Computed values

When Bi5SbSeTe5 (P3m1) is calculated with PBE+D3(BJ), the calculated gap between the highest occupied and lowest unoccupied levels is 0.047 eV. When Se substituting for N (site 2 of 8) in Si3Ge3N8 (Pm) (12.5% Se) is calculated with DFT-PBE, the calculated gap between the highest occupied and lowest unoccupied levels is 0.000 eV.